Task: estimate the rev-vdW-DF2 result for the reaction Mo(cyclo[C(CHCH3)CHCHCHCHCH])(PhEt)* → Mo(PhEt)* + cyclo[C(CHCH3)CHCHCHCHCH]* on Mo(111) (PhEt: ethylbenzene) (remark: the barrier may be too low, as DFT didn't follow the whole path).
Answer: Mo-C distance in the transition state (breaking bond) 2.95 Å, magnitude of the transition state's imaginary frequency (rigid slab) 38 cm-1, net Bader charge on the adsorbate in the transition state -1.84 e and zero-point correction to the forward barrier -0.01 eV